GaBeB (space group F-43m, #216) was studied in DFT-PBEsol, where its average DOS within approximately ±0.2 eV of the Fermi level equals 0.046 states/eV per atom, its G_Hill equals 108.0 GPa, its Hill-averaged Young's modulus equals 259.8 GPa, its elastic constant C11 equals 323.1 GPa, its elastic constant C12 equals 56.78 GPa and its elastic constant C44 equals 93.84 GPa.

Within DFT (LDA), Ta3Cu (space group P4/mmm) is found to have an average DOS within approximately ±0.2 eV of the Fermi level of 0.943 states/eV per atom and an average v_F of 3.605 10⁵ m/s.

In3S (space group R-3m, #166) (cell parameters taken from In3Se) was studied in DFT (r2SCAN), where its average DOS within approximately ±0.2 eV of the Fermi level equals 0.336 states/eV per atom, its average v_F equals 8.452 10⁵ m/s, its Drude plasma energy ħω_p averaged over directions equals 5.160 eV, its intraband plasma frequency ω_p (E ∥ c) equals 5.214 eV, its (ρλ)_avg over directions equals 17.30 10⁻¹⁶ Ω m² and its ρ_0λ within the basal plane equals 18.11 10⁻¹⁶ Ω m².

Within SCAN, CuNi (space group P-6m2, #187) is found to have an average DOS within approximately ±0.2 eV of the Fermi level of 0.818 states/eV per atom and an average v_F of 3.613 10⁵ m/s.

Within DFT (r2SCAN), RuMnAs4 (space group P2/m, #10) is found to have an average DOS within approximately ±0.2 eV of the Fermi level of 0.284 states/eV per atom, a spin polarization near the Fermi level of -59.76 % and a largest local spin magnetic moment μ_spin of 2.709 μ_B.

Within r2SCAN+rVV10, VSnAsO6 (space group P312, #149) (remark: not the ground state) is found to have an average DOS within approximately ±0.2 eV of the Fermi level of 0.202 states/eV per atom, a spin polarization near the Fermi level of 94.91 % and a largest local spin magnetic moment μ_spin of 1.536 μ_B.

Cr3MnW2 (space group Amm2, #38) was studied in DFT-PBEsol, where its average DOS within approximately ±0.2 eV of the Fermi level equals 0.952 states/eV per atom, its G_Hill equals 121.6 GPa, its Hill-averaged Young's modulus equals 320.4 GPa, its Poisson's ratio from the Hill-averaged bulk and shear moduli equals 0.317, its longitudinal wave velocity of the polycrystalline aggregate equals 5.987 km s⁻¹ and its shear sound speed (polycrystalline) equals 3.098 km s⁻¹.

VAu3 (space group P4/nmm) was studied in hybrid DFT (HSE06), where its average DOS within approximately ±0.2 eV of the Fermi level equals 0.440 states/eV per atom.

Within SG4, Li4Cu3Au (space group P4/mmm, #123) is found to have an average DOS within approximately ±0.2 eV of the Fermi level of 0.286 states/eV per atom.

Within DFT-PBEsol, Rh5Mg (space group R32, #155) (-1.2% biaxial strain parallel to (0001)) is found to have an average DOS within approximately ±0.2 eV of the Fermi level of 1.399 states/eV per atom, an E_strain of 5.187 meV/atom and an avg. in-plane stress (+ = tension) of -5.320 GPa.

Within DFT (LDA), GaFe5 (space group C2/m, #12) is found to have an average DOS within approximately ±0.2 eV of the Fermi level of 0.636 states/eV per atom, a spin polarization near the Fermi level of 0.89 % and a largest local spin magnetic moment μ_spin of 2.306 μ_B.

Within HISS, Pt2ScSi2 (space group I4/mmm, #139) (cell parameters taken from ScNi2Si2) is found to have an average DOS within approximately ±0.2 eV of the Fermi level of 0.304 states/eV per atom.

IrCuZnAl (space group I-4m2) was studied in r2SCAN+SOC, where its average DOS within approximately ±0.2 eV of the Fermi level equals 0.303 states/eV per atom and its average v_F equals 7.282 10⁵ m/s.

VTiC (space group P4/nmm, #129) was studied in DFT (r2SCAN), where its average DOS within approximately ±0.2 eV of the Fermi level equals 0.706 states/eV per atom, its Drude plasma energy ħω_p averaged over directions equals 4.233 eV, its Drude ħω_p (ab-plane component) equals 4.453 eV, its intraband plasma frequency ω_p (E ∥ c) equals 3.755 eV, its (ρλ)_avg over directions equals 9.507 10⁻¹⁶ Ω m² and its ρ_0λ within the basal plane equals 8.810 10⁻¹⁶ Ω m².

GaInAuCa (space group C2/m, #12) was studied in hybrid DFT (HSE06), where its average DOS within approximately ±0.2 eV of the Fermi level equals 0.244 states/eV per atom.

Au4La (space group I4/mmm, #139) was studied in DFT (r2SCAN), where its average DOS within approximately ±0.2 eV of the Fermi level equals 0.319 states/eV per atom, its Drude plasma energy ħω_p averaged over directions equals 5.286 eV, its Drude ħω_p (ab-plane component) equals 5.553 eV, its intraband plasma frequency ω_p (E ∥ c) equals 4.708 eV, its (ρλ)_avg over directions equals 15.84 10⁻¹⁶ Ω m² and its ρ_0λ within the basal plane equals 14.38 10⁻¹⁶ Ω m².